DFT (r2SCAN) run on amorphous oxide with a metal composition of In:Ga:Zn = 1:1:2, O atom (bonded to 1 In, 1 Ga and 2 Zn; 2.81 Å from the defect) at an O vacancy holding two H (charge +2; as one H on metal and a hydroxyl; the missing O was bonded to 3 In and 1 Zn; nearest metals Zn at 1.9 Å, In at 2.0 Å, In at 2.3 Å, In at 2.9 Å and Zn at 3.7 Å) (remark: not checked against measurements; a learned potential made the glass; without the cell's charged background, about 0.2 eV higher per unit of positive charge; with the core hole its sign may differ) finished: O 1s XPS binding energy shift (initial-state approximation) referenced to the mean of all O sites in the defect-free film = 0.83 eV, initial-state contribution to the O 1s binding energy shift, referenced to the same atom with no defect present = 0.20 eV
DFT (PBEsol) run on Mg-Si co-doped wurtzite GaN with 12.5% Mg and 12.5% Si on the cation sites, stress-free, one quasi-random Ga36Mg6Si6N48 cell, uniform polarization reversal through the layered hexagonal structure (remark: not checked against measurements) finished: energy barrier to polarisation reversal, ΔE_b = 395.9 meV per formula unit, relative energy of the reversed state (initial state = 0, dopants not redistributed) = 1.5 meV per formula unit, switched charge density along c divided by two (P_s) = 134.3 μC/cm²
RPBE run on O_3≡Si• defect near the SiO2/Si(110) interface (model 2), 3.5 Å into the amorphous SiO2 from interface 1, total charge 0, reaction: Si• + H2 → Si-H + H (remark: one path at one site in one model; the same calculation in HSE06 missed its lab check) finished: forward barrier height = 0.75 eV, backward barrier = 0.18 eV, reaction energy (negative = exothermic) = 0.58 eV
optB88-vdW//rev-vdW-DF2 run on CH3CH2CH3/Cu(111) (remark: the same calculation in rev-vdW-DF2 missed its lab check) finished: E_ads (negative if bound) = -0.39 eV, ΔE_f [CH4(g)/H2(g) reference] = 0.95 eV
HSE06 ΔSCF on r²SCAN+rVV10 geometries run on gaseous (diisopropylamino)silane (SiH3(NiPr2)), N atom (bonded to 2 C and Si), isolated molecule finished: N 1s binding energy (referenced to the vacuum level, calibrated to one measured line) = 403.66 eV, ΔBE(N 1s) vs. gas-phase NH3 (reference N bonded to 3 H) = -1.86 eV
rev-vdW-DF2 run on the reaction MoH2* + H* → MoH* + H2* on Si-terminated hexagonal MoSi2(10-11) (remark: this method puts whole depositions too far uphill; the surface itself rearranges; an adsorbed atom has sunk below the surface) finished: reaction energy with each species adsorbed separately = 0.80 eV
rev-vdW-DF2//r²SCAN+rVV10 run on Hf(OMe)4 adsorbed on hydroxylated monoclinic HfO2(-111), with 2.3 terminal OH and 2.3 bridging OH per nm², coverage 0.76 per nm², intact (remark: not checked against measurements; counts from the monomer, though the vapour can be largely dimers; a bond of the surface opens) finished: adsorption energy E_ads (negative = exothermic) = -3.62 eV
rev-vdW-DF2 run on (110)-oriented germanium with hydrogen surface termination outside the reaction site, band of the bend of GeH bonded to three Ge (the lower in wavenumber of 2 such; one mode per cell) at the reacting site after the step GeH3* → GeH* + H2(g) (at two bonded surface atoms (Ge-GeH3 and Ge-H)), 1.4 nm² cell (remark: the product may have lower forms) finished: harm. freq. = 526 1/cm
r²SCAN+rVV10 run on Pt(110) + 2.3 Cl/nm² (adsorbed on the bare surface), reaction Cl(g) → Cl(surface), 0.87 nm² cell (remark: this method missed its lab check; its electronic state is in doubt; r2SCAN+rVV10's magnetism here may be an artefact) finished: cumulative average reaction energy up to this coverage, starting from zero = -3.50 eV
HSE06//r²SCAN+rVV10 run on β-Ga2O3(010) prehydroxylated to 5.8 terminal and 5.8 bridging OH per nm² and then covered with 0.7 adsorbed HCl per nm², 1.37 nm² cell finished: ΔV_vac relative to the unmodified surface, referenced to the bulk-like potential in the slab interior = 0.29 eV
ωB97M-V//ωB97X-D3(BJ) run on the gas-phase dissociative ionization e⁻ + SiClBrI → SiClI + Br⁺ + 2 e⁻ (remark: not checked against measurements) finished: thermodynamic threshold energy at 0 K = 13.75 eV
r²SCAN+rVV10 run on isolated Mo adatom on Ru(0001) with 25% Zr in the top layer (remark: the added element's arrangement is assumed) finished: minimum adatom–Ru distance at the TS of the lowest-barrier hop = 2.16 Å, adatom z coordinate at the saddle point of the easiest hop, with the clean surface's topmost atom at z = 0 = 1.47 Å, Bader charge at the saddle point for the most favorable hop = 0.10 e, magnitude of the adatom's Hirshfeld magnetic moment (spin only) at the easiest hop's transition state = 0.00 μB